Task: estimate the PBEsol result for the band of the Hf-Cl stretch of Cl bonded to Hf (one mode per cell) at the reacting site after the step O-HfCl3* + H2O → O-HfCl2(OH)* + HCl (earlier: HfCl4 binds at O-H and loses Cl as HCl) on hydroxylated α-cristobalite SiO2(101) (single silanols, 4.9 OH/nm²) (A_cell = 1.6 nm²) (remark: not checked against measurements; the product may have lower forms; less sure, as it couples to atoms that were held; rough, from few k-points).
Answer: IR intensity per cell summed over both in-plane directions 17 km/mol